Computed values

1. (0 0 1)-oriented Li4PH surface in I41/a, 6.0-Å-thick slab: GGA-PBEsol calculated band gap 1.5 eV
2. SnGeSi4 in Imm2: GGA-PBEsol (remark: doubtful: the gap is so narrow that the bands may be crossed or inverted) calculated band gap 0.1 eV
3. (0001)-oriented alpha-quartz silicon(IV) oxide surface in P3221, 9.2-Å-thick slab: HSE06@PBE calculated band gap 5.5 eV; vs measured: bulk SiO2 (quartz, P3121): band gap 9.0 eV (approximate)
4. (11-20)-oriented trigonal dititanium carbide surface in R-3m, 4.6-Å-thick slab: PBE+rVV10L calculated band gap 0.0 eV
5. (11-20)-oriented hexagonal cadmium(II) selenide surface, 6.4-Å-thick slab: PBE+D3(BJ) calculated band gap 1.9 eV; vs measured: bulk CdSe (hexagonal, P63mc): band gap 1.74 eV
6. ordered SnSe0.875S0.125 in Cm: DFT-LDA calculated band gap 0.5 eV
7. ordered Bi2Se2.5Te0.5 in C2/m: PBE+D3(BJ) calculated band gap 0.2 eV
8. ordered GaP0.5As0.5 in R3m: HSE06+D3(BJ)-ATM calculated band gap 2.0 eV; vs measured: GaP0.5As0.5 (alloy, F-43m): band gap 2.05 eV